[HSE06] BiGaO3 (space group Cmc21): theoretical band gap = 4.09 eV
[r2SCAN] PdPtIn2 (space group No. 225) (remark: with spin-orbit coupling): energy above competing phases = 65 meV/atom
[r2SCAN] CsAlO2 (space group Fd-3m): net moment = 0.00 μB per atom
[r²SCAN+rVV10] Mg3Si4H4Br6 (space group No. 164): density = 2.99 g/cm³, cohesive energy = 3.41 eV/atom
[HSE06 (on a learned potential's structures, which DFT didn't relax again where its forces were small, with any size correction from that potential's own relaxations, and in HSE06's lattice)] Ba5MgSc2Mo2O15 (space group No. 166), ion: H, by: interstitial, directions: 1: migration barrier for interstitial H along the easiest path, by HSE06 = 0.23 eV
[HSE06] Ga7NbO12 (space group No. 2): theoretical band gap = 0.70 eV
[r2SCAN] Ba2Nb4O6N (space group No. 139): bulk modulus = 163 GPa
[r²SCANh] CsAg2PaTe2S2 (space group No. 12): net moment = 0.00 μB per atom
[r²SCAN+rVV10] Rb10K9In(N3)20 (space group P1): energy of formation = -0.20 eV per atom
[r²SCAN+rVV10] ordered Cs0.5Rb0.5SnI2.5Br0.5 (space group No. 26): volume = 43.2 Å³ per atom
[r2SCAN] KCuSe (space group P63/mmc), neutral Cu vacancy, Cu-rich: defect formation energy = -0.33 eV
[HSE06] Hg3Si4O8 (space group R-3m): theoretical band gap = 0.95 eV
[r2SCAN] MgZrO3 (space group R3c): shear modulus = 89 GPa, Young's modulus = 226 GPa
[r²SCAN+rVV10, against HSE06's band edges] MgBeTe2 (space group I-42d), Sb on Te's site: defect's donor level, below the conduction-band bottom = 2.53 eV, dopant acceptor level above the valence-band top = 0.97 eV, defect's deepest level, from the nearer band edge = 0.97 eV
[a learned potential (on structures that it relaxed and DFT didn't)] SrCo2F6 (space group No. 8), ion: F, by: vacancy, directions: 3: migration barrier for F by vacancies in all three directions, by a learned potential = 0.58 eV
[r2SCAN] Sr3Ni2In3 (space group No. 12): net moment = 0.00 μB per atom